First-principles data

## Ga₃Ge (space group #123)
DFT-r2SCAN results
mean Bader basin volume (Ga): 17.8 Å³
mean Bader basin volume (Ge): 19.8 Å³

## CsCl-type SbTm
r2SCAN+rVV10 results
reflectance (450 nm): 42 %
reflectance (550 nm): 35 %
reflectance (633 nm): 25 %
reflectance (650 nm): 26 %